Calculated properties

| Compound | Space group | Case | Theory | Average volume per atom [A^3/atom] |
|---|---|---|---|---|
| tetragonal ordered InP0.25Sb0.75 | I-42m | - | PBEsol | 32.1 |
| tetragonal Ca2MgGeN | P4/mmm | - | SOGGA | 19.3 |
| TaSbRh6 | P4/mmm | -2.4% uniaxial strain along [110] | PBEsol | 14.4 |
| cubic As4GeS8 | F-43m | at 3 GPa | LDA | 20.7 |